Simulation summary

Task: estimate the r2SCAN+U+rVV10 result for VFe2O4 (Imma).
Answer: calculated density 5.04 g cm⁻³ and energy relative to competing phases 7 meV atom⁻¹

Task: estimate the r²SCAN result for Cu3Au-type ZnPt3.
Answer: calculated density 18.29 g cm⁻³, energy relative to competing phases -11 meV atom⁻¹, E_coh per atom 4.99 eV per atom and DOS(E_F) 0.91 per eV per atom

Task: estimate the PBE result for RhUTe (I4/mmm).
Answer: calculated density 11.17 g cm⁻³, energy relative to competing phases 187 meV atom⁻¹, E_coh per atom 5.27 eV per atom and DOS(E_F) 1.90 per eV per atom

Task: estimate the r²SCAN result for CaZr2OsCu2 (P-3m1).
Answer: calculated density 7.86 g cm⁻³, energy relative to competing phases 130 meV atom⁻¹, E_coh per atom 5.07 eV per atom and DOS(E_F) 0.57 per eV per atom